Crystal & Case & Functional & Remark & Quadrupole coupling C_Q of ¹⁷O [MHz] & Field-gradient asymmetry η \\
\hline
amorphous In-Ga-Zn oxide (In:Ga:Zn = 1:2:1) & O atom (bonded to 3 Ga; 2.66 Å from the defect) at an O vacancy (charge 0; the missing O was bonded to 3 Ga; nearest metals Ga at 1.5 Å, Ga at 1.7 Å, Ga at 2.6 Å, Ga at 3.4 Å and Zn at 3.4 Å) & r²SCAN & such values missed their lab check; a learned potential made the glass & 6.29 & 0.48 \\